First-principles data

Formula; Space group; Case; Functional; Remark; Result
interstitial Ag in amorphous Al₂O₃; -; q = +2, ensemble mean over amorphous models, lowest-energy site in each; DFT-r2SCAN; "this method missed its lab check; a learned potential made the glass"; shortest interatomic distance from Ag 2.12 angstrom
Si; Fd-3m; interstitial Ag at the 90° Shockley partial, Burgers vector 1/6⟨112⟩, line along ⟨110⟩, glide plane (111), core structure: glide set, with the single-period reconstruction, one defect per 15.4 Å of line; DFT-r2SCAN; -; "d_NN(Ag) at the dislocation core, q = +1 2.54 angstrom; Löwdin charge on Ag at the dislocation core in charge state +1 0.80 e; lowest-energy site to core center distance (q = +1) 3.2 angstrom; Voronoi excess volume, before segregation, of its most favourable core site at charge +1 1.2 %"
single Ag atom inserted into an amorphous SiN:H network with 20 at.% H; -; q = +1, ensemble mean over amorphous models, lowest-energy site in each; DFT-r2SCAN; "this method missed its lab check; the glass is a bond-switching model; the guest binds to a flaw of the glass in some cells"; shortest interatomic distance from Ag 2.07 angstrom